formula  case  functional  remark  mean ΔE_rxn per molecule [eV]  re-adsorption reaction energy of the least strongly bound molecule [eV]
a-SiO2 with a surface OH coverage of 4.1 per nm²  full inhibitor layer of butanoic acid (bound by nPrCOOH + OH* → C4H7O2* + H2O), surface cell area 1.45 nm², 3.4 molecules nm⁻²  rev-vdW-DF2//r2SCAN+rVV10  r2SCAN+rVV10 missed its lab check on layers' densities and losses; one patch of a glass that a learned potential made; the slab has a lower form  0.01  0.01
bare (110) face of molybdenum  full inhibitor layer of 3-hexyne (bound by hexyne → C6H9* + ½ H2), surface cell area 1.54 nm², 3.3 molecules nm⁻²  optB88-vdW//r2SCAN+rVV10  r2SCAN+rVV10 missed its lab check on layers' densities and losses  -2.96  -2.31